First-principles data

With DFT (r2SCAN), we obtain for substitutional H on an O site (H_O) in low-density amorphous InGaZnO4 (5.53 g/cm³) (q = -1, d(H–Zn) = 1.67 Å, 1.67 Å, d_min(H···O) = 2.45 Å) (remark: a learned potential made the glass; this method's wavenumbers just missed their lab check) a highest-frequency H vibrational mode (harmonic) of 1467 cm-1 and a Bader charge of H of -0.41 e.